First-principles data

MgSnN2 (space group I-42d) / vdW-DF-cx / lowest optical phonon at the zone centre (negative if imaginary) 164.3 cm⁻¹
Sb2STe2, freestanding sheet, biaxially strained in plane by +0.75% / PBE+D3 / lowest optical phonon at the zone centre (negative if imaginary) 38.84 cm⁻¹
ordered KCd0.5Hg0.5Cl3 (space group P4/mmm) / SevenNet-l3i5 (machine-learned potential) / lowest optical phonon at the zone centre (negative if imaginary) -39.99 cm⁻¹
ZnMg5Se6 (space group R3) / PBE / lowest optical phonon at the zone centre (negative if imaginary) 55.96 cm⁻¹
marcasite-type RuTe2, +3.6% [100] uniaxial strain / PET-MAD-S 1.6 (machine-learned potential) / lowest optical phonon at the zone centre (negative if imaginary) 102.0 cm⁻¹
4H-Ge (space group P63/mmc), +1.2% (0001) biaxial strain / GFN1-xTB (tight binding) / lowest optical phonon at the zone centre (negative if imaginary) 41.71 cm⁻¹
cuprite Cu2O / PBEsol / lowest optical phonon at the zone centre (negative if imaginary) 66.76 cm⁻¹
cubic SnSrO3 / PBEsol / lowest optical phonon at the zone centre (negative if imaginary) 60.64 cm⁻¹ / mean electronic relative permittivity 4.304 / long-wavelength refractive index (mean over directions) 2.075 / birefringence (extraordinary less ordinary index) 0.000
Cd2CaP2 (space group P-3m1) / PBEsol / lowest optical phonon at the zone centre (negative if imaginary) 76.11 cm⁻¹
RuB2 (space group Pmmn), -1% [001] uniaxial strain / r2SCAN / lowest optical phonon at the zone centre (negative if imaginary) 139.0 cm⁻¹
hexagonal Pd2Si, at a pressure of 7.5 GPa / PBEsol / lowest optical phonon at the zone centre (negative if imaginary) 59.86 cm⁻¹
Al2CuAg (space group P4/mmm) / MACE-MPA-0 (machine-learned potential) / lowest optical phonon at the zone centre (negative if imaginary) 46.15 cm⁻¹